First-principles data

| Crystal | Symmetry | Theory | Formation energy per atom [eV per atom] |
|---|---|---|---|
| BaSrHgSb2 | Cmc21 | PBEsol+D3(BJ) | -1.00 |